Calculated properties

Compound & Space group & System & Method & Remark & Result \\
\hline
Al$_{3}$BP$_{3}$Sb & P3m1 & - & r2SCAN & - & lowest optical phonon at the zone centre (negative if imaginary) 51.91 cm⁻¹ \\
WCoCu & Imm2 & - & PET-OMat-S (machine-learned potential) & - & shear modulus (Hill average) 85.90 GPa; Young's modulus (Hill average) 228.8 GPa; Poisson's ratio (Hill average) 0.332; longitudinal speed of sound in a polycrystal 5.049 km/s; transverse speed of sound in a polycrystal 2.534 km/s; elastic Debye temperature 362.9 K \\
YRhAuCu & Pmmm & - & r2SCAN & - & resistivity at 300 K 7.6 μΩ cm \\
PbCdBr$_{2}$I$_{2}$ & C2/m & under +1.12% shear between [010] and [001] & r²SCAN+D3(BJ) & without LO-TO splitting & highest zone-center phonon frequency 136 cm⁻¹ \\
MnFe2CuN & P4/mmm & - & PBEsol & without LO-TO splitting & highest zone-center phonon frequency 635 cm⁻¹ \\
SrZn2In & F-43m & - & PBEsol & - & lowest optical phonon at the zone centre (negative if imaginary) 74.91 cm⁻¹ \\
La2Au & P-3m1 & on the lattice of La2Ir & PBEsol & doubtful & mean Fermi velocity 2.515 10⁵ m/s; Drude plasma energy (in the basal plane) 3.620 eV; resistivity times mean free path, ρλ (mean over directions) 13.85 10⁻¹⁶ Ω m² \\
ZrPd2Au & I4/mmm & - & WC & - & calculated band gap 0.00 eV \\